formula	symmetry	case	theory	result
tetragonal Co3Sn2Sb	P4/mmm	-	r2SCAN	magnetic moment per atom 0.58 μB/atom
Hf2Ti2Si3	C2/m	-	r2SCAN	near-Fermi-level density of states (DOS, window half-width ≈ 0.2 eV) 0.565 states/eV per atom
tetragonal CaHfPb2O6	P4mm	-	r2SCAN	calculated minimum direct band gap 2.119 eV
orthorhombic PdSn3	Cmce	biaxially strained by +2% in the (100) plane	r2SCAN	calculated electronic band gap 0.00 eV
monoclinic LaAlTeSe	Pm	-1.5% strain applied along the [010] axis	HSE06	largest Se–ligand distance in the first coordination shell 2.575 Å; average transverse strain 0.477 %
cubic ordered Ta2.75Nb0.25Cr	Pm-3m	+2% strain applied along the [111] axis	WC	near-Fermi-level density of states (DOS, window half-width ≈ 0.4 eV) 1.238 states/eV per atom
inverse perovskite Sr3GeO	Pnma	-	PBEsol	me* 0.12 m0
rhombohedral Cd2HfTiO6	R3	-1.5% strain applied along the [0001] axis	r2SCAN	calculated electronic band gap 3.63 eV